Calculated properties

Task: estimate the r2SCAN result for C_O accompanied by added H near the interface of an a-SiO$_2$ layer on a-InGaZnO$_4$ (model #2) (depth in a-SiO$_2$ = 1.7 Å, relative to interface 1) (remark: one site in one model; includes a wider rearrangement of the stack; an unsure charge correction; the passivant doesn't stay bonded at the defect; a nearby site is lower; a lower state of another sort isn't counted; not checked against measurements).
Answer: binding energy (positive if bound) relative to interstitial H 5.0 Å into the amorphous SiO2 (Fermi level at the VBM of amorphous InGaZnO4) -0.35 eV